Calculations on GaAl2P2As (Imm2) with r²SCAN yield a volume of 21.3 Å³ per atom. Calculations on La2Pd4Ga3Al3 (P6/mmm) with PET-OMat-S (machine-learned potential) yield a shear modulus (Hill average) of 48.19 GPa, a Young's modulus (Hill average) of 124.8 GPa, an elastic constant C11 of 157.0 GPa, an elastic constant C12 of 66.82 GPa, an elastic constant C13 of 71.03 GPa and an elastic constant C33 of 180.5 GPa. Calculations on delafossite PdCoO2 (R-3m) with GGA-PBE yield a volume of 10.5 Å³ per atom. Calculations on GaAlNAs (P3m1) (+1.5% uniaxial strain along [0001]) with GGA-PBE yield a lattice constant a of 3.546 Å, a lattice constant c of 6.139 Å, a density of 4.611 g/cm³, a mean distance to the nearest neighbour of 2.115 Å, a shortest distance from As to its first shell of neighbours of 2.354 Å and a longest distance from As to its first shell of neighbours of 2.534 Å. Calculations on 1T-hafnium diselenide (P-3m1) (+1.6% biaxial strain in the (0001) plane) with PET-OMAD-S+D3(BJ) (machine-learned potential) yield an energy relative to the unstrained cell of 4.515 meV/atom and a mean in-plane stress, positive in tension of 1.988 GPa. Calculations on bismuth antimonate (Cmmm) (-1.6% biaxial strain in the (001) plane) with DFT-LDA yield a hole mass (harmonic mean over directions) of 0.667 m_e, an energy relative to the unstrained cell of 5.840 meV/atom and a mean in-plane stress, positive in tension of -4.150 GPa. With r²SCAN, we obtain for TiWSi4 (Amm2) a longest distance from W to its first shell of neighbours of 2.680 Å. With PET-OMat-S (machine-learned potential), we obtain for Nb2Cu3Ag (R-3m) a bulk modulus of 148 GPa. With GFN1-xTB (tight binding), we obtain for GeSi6C (Pm) (+0.8% uniaxial strain along [010]) a volume of 19.3 Å³ per atom. Calculations on barium iodide (P-62m) with PBE+D3(BJ) yield a static dielectric constant of 12.7. Calculations on a 2D sheet of HfZrSn2Te8 with WC yield a work function of 5.10 eV. With EAM (force field), we obtain for Fe3Pt5 (Pm) (remark: without LO-TO splitting) a highest zone-center phonon of 255 cm⁻¹. Calculations on GeSiN2O (Cm) with GGA-PBE yield a calculated smallest direct gap of 3.406 eV. Calculations on MgNi2O3 (P-3m1) (-2% biaxial strain in the (0001) plane) with PET-OMat-S (machine-learned potential) yield a lowest optical phonon at the zone centre (negative if imaginary) of 164.0 cm⁻¹. Calculations on CuCd5O6 (P31m) with PBEsol+D3(BJ) yield a magnetic moment of 0.08 μB per atom. Calculations on TaMoSe4 (P-6m2) with GGA-PBEsol yield a density of states within about 0.2 eV of the Fermi level of 0.447 states/eV per atom.